According to PBEsol on HSE06 geometries, Cu<sub>Ge</sub> in rutile germanium oxide in P4<sub>2</sub>/mnm (charge +1, spin 2, about C2v symmetry, nucleus: Ge with 6 O at 1.82 to 1.98 Å, 2.94 Å from the atom with the most spin, mean of 2 alike) (remark: not a gapped ground state in this method; the isotropic part lacks core polarization) has an isotropic hyperfine coupling A<sub>iso</sub> of the ⁷³Ge nucleus of 3.62 MHz and a uniaxial part (A∥ − A<sub>iso</sub>)/2 of the Ge-73 hyperfine tensor of -0.07 MHz.
At the ωB97M-V/SMD//B3LYP-D4 with no outer waters level, aqueous [Cr(C3H4N2)2(H2O)4]³⁺ (octahedral, quartet, ligand bound by 2 ring N, protonated at ring N ×2; ligand, in any protonation state: imidazole) shows a WBI between Cr and the donor N atom in the ligand ring of 0.46, a minimum Cr–water Wiberg bond order of 0.30 and a largest Wiberg index between chromium and any aqua ligand of 0.35.
At the r2SCAN on r2SCAN+rVV10 geometries level, a C atom (bonded to 2 H, N and C; one of 2 alike) of intact adsorbed HNEt2 on hydroxylated m-HfO<sub>2</sub>(-111) with terminal and bridging OH coverages of 2.3 and 2.3 nm⁻² (areal coverage of 0.76 per square nanometer) shows a ground-state QTAIM charge of C of 0.36 e, a Bader charge on C in the core-hole state, including the charge of the hole of -0.77 e and a Bader electron gain ΔN of the adsorbate in response to core ionization (overestimates the transferred charge) of 0.13.
According to PBE0-D3(BJ)//ωB97X-D3(BJ), the gas-phase ion-pair formation e⁻ + Ti(NMe2) → Ti⁻ + NMe2⁺ (rearranged) + e⁻ (remark: not checked against measurements; a ground state's spin is unsure) has a 0 K thermochemical threshold energy of 8.60 eV.
According to RPBE ΔSCF on r2SCAN+rVV10 geometries, a Ta atom (bonded to 5 N, and to 3 W of the surface) of intact adsorbed Ta(NMe2)5 on uncovered (110) face of tungsten (areal coverage of 0.88 per square nanometer) (remark: not checked against measurements; partly dissociated, with a bond stretched by over 18%; at best metastable, as a reacted form is lower; less sure for a transition metal in a compound) has a core-level Ta 4f7/2 binding-energy shift (relative to Ta bonded to 5 N in gaseous Ta(NMe2)5, after adding the adsorbate-free surface's work function) of -0.64 eV.
At the LAK on r2SCAN geometries level, an In atom (bonded to 6 O; 3.58 Å from the defect) at an O vacancy holding one H (charge +1; as H on metal; the missing O was bonded to 2 In and 2 Zn; nearest metals Zn at 1.9 Å, In at 2.1 Å, Zn at 2.6 Å, In at 3.0 Å and In at 3.6 Å) in amorphous indium-zinc oxide (1:1 In:Zn) (remark: such values missed their lab check, which had only other elements; a learned potential made the glass) shows a ¹¹⁵In quadrupolar coupling constant C_Q of -229 MHz.
At the r2SCAN level, an O atom (bonded to 2 In and 1 Ga; to 3 In and 1 Ga without the defect; 2.69 Å from the defect) at an O vacancy (charge 0; the missing O was bonded to 2 In and 1 Ga; nearest metals In at 1.6 Å, Ga at 1.7 Å, In at 2.4 Å, Zn at 3.3 Å and In at 3.6 Å) in amorphous In-Ga-Zn oxide (In:Ga:Zn = 5:1:6) (remark: not checked against measurements; a learned potential made the glass; it may ionize in a larger cell; with the core hole its sign may differ) shows an initial-state O 1s core-level shift (CLS) from the mean O binding energy in the defect-free film of -0.54 eV and a change in the atom's initial-state O 1s binding energy on introducing the defect of -0.23 eV.
According to LAK on r2SCAN geometries, an O atom (bonded to 3 In and 1 Zn; 3.58 Å from the defect) at interstitial H (charge -1; as H on metal; nearest metals Zn at 1.9 Å, In at 1.9 Å, Zn at 1.9 Å, Zn at 3.2 Å and Zn at 3.2 Å) in amorphous indium-zinc oxide (1:2 In:Zn) (remark: such values missed their lab check; a learned potential made the glass; usually not the lowest form at this charge; includes a lasting rearrangement of the glass) has a NQCC C_Q for ¹⁷O of -2.30 MHz.
According to harmonic transition-state theory on rev-vdW-DF2, dissociation of adsorbed Ni(CH<sub>2</sub>CHCH<sub>2</sub>)<sub>2</sub> into Ni(CH<sub>2</sub>CHCH<sub>2</sub>)(CH<sub>2</sub>CHCH)* and H* on Al-terminated Ni<sub>2</sub>Al<sub>3</sub>(10-11) (remark: this method missed its lab check on barriers) has a log10 k<sub>f</sub>(200 °C) in s⁻¹ of 5.9, a log10 k<sub>f</sub>(300 °C) in s⁻¹ of 7.1, a log10 k<sub>f</sub>(400 °C) in s⁻¹ of 7.9, a 300 °C reverse rate constant per site at unit coverages, log10(k/s⁻¹) of 1.1 and a common logarithm of the reaction probability per molecule striking the surface from the gas at 300 °C of 0.0.
At the PBEsol ΔSCF on r2SCAN+rVV10 geometries level, a Zn atom (in C2H5Zn; bonded to C, and to 2 S of the surface) of the adsorbed product of the step S-H* + ZnEt2 → S-ZnEt* + C2H6 on germanium (100) surface (2×1) whose dimers each carry one hydrogen atom and one SH group, with all the groups on the same side of the row (areal coverage of 0.78 per square nanometer) (remark: its lab check passed, but had no case like this; its calibration, in a metal, may not carry over; the product may have lower forms) shows a Zn 2p3/2 core ionization energy (relative to the vacuum level of the surface with no adsorbate, calibrated using one experimental peak) of 1026.80 eV.
At the r2SCAN level, an added In atom in a-HfO<sub>2</sub> (Fermi energy at midgap) (remark: not checked against measurements; a learned potential made the glass) shows a thermodynamically stable charge state of 3 e.
According to binary-encounter-Bethe (BEB) theory on G0W0 levels//ωB97X-D3(BJ), gaseous CF3CH=CHF (name: (E)-1,3,3,3-tetrafluoropropene) (remark: not checked against measurements) has an electron energy at the peak of the ionisation cross section of 106 eV.
At the LAK with a full core hole on r2SCAN geometries level, an O atom (of a hydroxyl; neighbours In at 2.17 Å (which has 5 O), In at 2.26 Å (6 O), Zn at 2.26 Å (5 O); H at 0.971 Å; 0.97 Å from the defect) at interstitial H (charge +1; as a hydroxyl; nearest metals In at 2.6 Å, Zn at 2.7 Å, In at 2.8 Å, Zn at 2.9 Å and In at 3.0 Å) in amorphous multicomponent oxide with In, Ga and Zn cations in a mole ratio of 1:2:1 (broadening = 1 eV, energy calibrated to expt. ZnO peak) (remark: not checked against measurements; a learned potential made the glass) shows an O K-edge σ<sub>abs</sub> at peak 1 of 3 of 1.35 Mb, an O K-edge XANES peak height (absolute cross section, 2nd of 3 peaks) of 0.59 Mb and a σ<sub>peak</sub> (O K-edge XAS, peak 3 of 3) of 0.49 Mb.
According to HSE06 on r2SCAN+rVV10 geometries, perovskite-phase BaZrO<sub>3</sub> with 2 nitrogen substituted for oxygen and 1 oxygen vacancy for every 8 formula units (lowest-energy ordering sampled, stress-free Pm structure) (remark: not checked against measurements) has a calculated band-gap energy of 3.18 eV.
At the r2SCAN level, a Zn atom (bonded to 4 O; 2.63 Å from the defect) at an O vacancy holding one H (charge -1; as H on metal; the missing O was bonded to 1 In and 2 Ga; nearest metals Ga at 1.7 Å, Ga at 1.8 Å, In at 2.4 Å, Zn at 2.8 Å and Zn at 3.2 Å) in non-crystalline InGaZnO<sub>4</sub> (remark: not checked against measurements; a learned potential made the glass; metals trap two of the electrons, and in HSE06 such forms are almost never as stable as charge +1; without the cell's charged background, about 0.2 eV higher per unit of positive charge; with the core hole its sign may differ) shows an initial-state Zn 1s core-level shift (CLS) from the mean Zn binding energy in the defect-free film of -0.08 eV and a change in the atom's initial-state Zn 1s binding energy on introducing the defect of -0.14 eV.
At the PBEsol level, the band of the bend of SiH bonded to Ge and two Si (2 modes per cell) at the reacting site after the step GeH4(g) → GeH3* + H* (at two bonded surface atoms (bare Ge and bare Ge)) on otherwise H-covered Si(110) (1.3 nm² cell) (remark: the product may have lower forms) shows a mean harmonic wavenumber weighted by IR intensity of 590 cm⁻¹.
According to r2SCAN+rVV10//rev-vdW-DF2, the reaction SiH3CH3* → SiH2CH3* + H* on Si-terminated tetragonal MoSi2(112) precovered with 16.9 F per nm² (1.24 nm² cell) (remark: the same calculation in rev-vdW-DF2 missed its lab check on clean surfaces' barriers; the surface itself rearranges; the layer has a lower arrangement that the search missed; the layer rearranges into a higher form than its reference, and a lower one may exist; may include a further rebuilding of the surface; only an estimate, as no saddle converged) has an E<sub>TS</sub> − E<sub>IS</sub>, with the adsorbed reactant as initial state of 1.47 eV.
According to r2SCAN, an In atom (bonded to 6 O; 3.68 Å from the defect) at interstitial H (charge -1; as a hydroxyl; nearest metals Zn at 2.5 Å, In at 2.5 Å, Zn at 2.6 Å, In at 2.7 Å and Zn at 2.7 Å) in amorphous indium-zinc oxide (1:3 In:Zn) (remark: not checked against measurements; a learned potential made the glass; it may ionize in a larger cell; metals trap two of the electrons, and in HSE06 such forms are almost never as stable as charge +1; without the cell's charged background, about 0.2 eV higher per unit of positive charge; with the core hole its sign may differ) has an initial-state In 1s core-level shift (CLS) from the mean In binding energy in the defect-free film of 0.21 eV and a change in the atom's initial-state In 1s binding energy on introducing the defect of 0.07 eV.
At the r2SCAN molecular dynamics level, one impact of a neutral 50 eV Ar atom on reconstructed F-terminated a-Al<sub>2</sub>O<sub>3</sub> surface (normal incidence, aimed 0.1 Å from the highest Al atom, on a line passing 0.84 Å from an F 1.3 Å above the top and 0.10 Å from an Al at the top, slab at 0 K, depths below the host's highest atom, negative above it) (remark: one trajectory, not a mean; a learned potential made the glass) shows a ΔE<sub>pot</sub>(t = 0.8 fs) of -0.02 eV, a ΔE<sub>pot</sub>(t = 5 fs) of 0.12 eV, a ΔE<sub>pot</sub>(t = 9.2 fs) of 1.64 eV, a ΔE<sub>pot</sub>(t = 13.4 fs) of 8.70 eV, a ΔE<sub>pot</sub>(t = 19 fs) of 8.68 eV and a ΔE<sub>pot</sub>(t = 25.6 fs) of 11.63 eV.
According to LDA, Sr-doped polar orthorhombic Hf<sub>0.5</sub>Zr<sub>0.5</sub>O<sub>2</sub> (Pca2₁) with Sr on 3.12% of cation sites and charge-compensating vacancies on 1.56% of O sites (+2% biaxially strained (001) film, disorder represented by a single Zr<sub>16</sub>Hf<sub>15</sub>SrO<sub>63</sub> SQS, concerted polarization flip, polar and spacer layers exchanging roles) (remark: not checked against measurements) has a reaction energy of polarization switching, E<sub>final</sub> − E<sub>initial</sub>, without dopant rearrangement of 14.5 meV per formula unit and a ferroelectric polarization P<sub>s</sub> along c, half of the total reversal 2P_s of 46.2 μC cm⁻².
According to r2SCAN with HSE06 band edges, Ag<sub>Si</sub> in silicon carbodiimide nitride in Aea2 (remark: less sure for a partly filled d or f shell; an unsure finite-size correction; the host's gap may be too narrow) has a (−3/−2) charge transition level above the VBM of 3.79 eV and a (−3/−2) charge transition level below the CBM of 1.98 eV.
According to r2SCAN-D4/SMD//B3LYP-D4, the aqueous conversion of H<sub>3</sub>PO<sub>4</sub> and Si(OH)(GeH<sub>3</sub>)<sub>3</sub> into H<sub>2</sub>O and Si(GeH<sub>3</sub>)<sub>3</sub>(OP(O)(OH)<sub>2</sub>) (undissociated species, c = 1 mol/L, pure H2O as implicit solvent only) (remark: checked against only a few measurements) has a change in Gibbs energy on reaction at 25 °C of 6.3 kJ/mol.
According to r2SCAN+rVV10, the band of the Si-O stretch of OH bonded to Si (mixed with the bend of OH bonded to Si; motion of the slab's own bonds; the higher in wavenumber of 2 such; one mode per cell) at the reacting site before the step O-H* + SiMe3(NMe2) → O-SiMe2(NMe2)* + CH4 on OH-terminated amorphous SiO<sub>2</sub> (4.1 OH nm⁻²) (simulation cell of 1.5 nm²) (remark: one small patch, and a learned potential made the glass) has an average length of the stretching bonds of 1.596 Å, a Cartesian interatomic force constant along the bond of 32.1 eV/Å² and an assigned motion's contribution to the vibrational band of 46 %.
According to r2SCAN+rVV10 with HSE06 band edges + a hydrogenic model with r2SCAN's band mass, Al on Pb's site in galena (PbS) in Fm-3m (in the growth that favours it most, with chemical potentials relative to the elements of -1.29 eV for Al and 0 eV for Pb) (remark: not checked against measurements) has a formation energy in the 0 charge state with the Fermi level at the valence band maximum of 1.08 eV.
At the r2SCAN + T-matrix and Boltzmann transport level, C<sub>Se</sub> in sphalerite zinc(II) selenide (1×10²⁰ cm⁻³ of defects in the -2 charge state, neglecting phonon-carrier scattering) (remark: this method missed its lab check on dopants that give free carriers; the defect's scattering is probably a little low) shows a lattice thermal conductivity κ<sub>L</sub> at 200 K of 20.3 W/mK, a lattice thermal conductivity κ<sub>L</sub> at 400 K of 10.5 W/mK and a lattice thermal conductivity κ<sub>L</sub> at 600 K of 6.87 W/mK.
According to ωB97M-V//ωB97X-D3(BJ), gaseous MnCp(C2H4)(CO)2 (name: dicarbonyl(cyclopentadienyl)(ethylene)manganese) (remark: not checked against measurements; the double hybrid and the other functionals disagree) has an adiabatic IP of 6.71 eV and an adiabatic electron affinity (anion is a weakly bound complex of fragments) of 0.23 eV.
At the r2SCAN level, an In atom (bonded to 6 O at 2.10 to 2.22 Å) in amorphous multicomponent oxide with In, Ga and Zn cations in a mole ratio of 3:2:1 (pristine, quenched model 7) (remark: such values missed their lab check, which had only other elements; a learned potential made the glass; the sign means little, as η is near 1) shows a ¹¹⁵In quadrupolar coupling constant C_Q of -127 MHz and an electric field gradient asymmetry parameter of 0.96.
According to G0W0 from r2SCAN + r2SCAN relaxation energies, interstitial Fe in ZrO2 in Pca21 (remark: a lower state may be missing; less sure for a partly filled d or f shell; the host's gap may be too narrow; not converged with the cell's size; not checked against measurements) has a (+2/+3) charge transition level above the VBM of 2.18 eV and a (−2/−1) charge transition level above the VBM of 4.99 eV.
At the RPBE on rescaled r2SCAN geometries level, B bound to the Al vacancy in Ti<sub>2</sub>AlN in P6<sub>3</sub>/mmc (6 Al and 6 Ti around the boron atom) (remark: not checked against measurements) shows an E<sub>b</sub> of interstitial B to the vacancy (no ZPE, E<sub>b</sub> > 0 for attraction) of 1.74 eV and a trapping energy of interstitial boron at the vacancy (positive if trapping is favourable, including r2SCAN zero-point energy) of 1.79 eV.
At the r2SCAN-D4//ωB97X-D3(BJ) level, the gas-phase reaction Hf(CH3)2Cp2 + SiH3OSiOSiH3 → Hf(Si(CH3)(OSiH3)2)(CH3)Cp2 (second reactant: a molecular model of a twofold Si, which is a silylene; surface modeled: silica) (remark: not checked against measurements) shows a ΔH‡(298 K) relative to separated reactants on the singlet surface of -17.1 kJ/mol.
At the DD-r2SCAN level, W<sub>C</sub> in diamond (carbon) (net magnetization 0 μB (q = -2), 1 μB (q = -3)) (remark: an unsure charge correction) shows a ΔQ (-2/-3) of 2.04 amu^½ Å and a maximum atomic displacement between charge states -2 and -3 of 0.13 Å.
According to r2SCAN+rVV10, the reaction Se-Se + H2 → Se-H + H-Se of one molecule with one Se-Se bond in glassy As<sub>2</sub>Se<sub>3</sub> (at one 2.36 Å bond picked as typical, with the attacked Se bonded to 1 Se and 1 As, and the leaving Se to 1 Se and 1 As at an angle of 97° to the bond, with the molecule beside it, before it reacts) (remark: a learned potential made the glass) has a net Bader charge of the selenium atom under attack of -0.16 e, a partial charge (Bader) on the leaving Se of -0.20 e, a QTAIM charge of the molecule's attacking H atom of -0.05 e and a QTAIM charge of the transferred H atom of 0.01 e.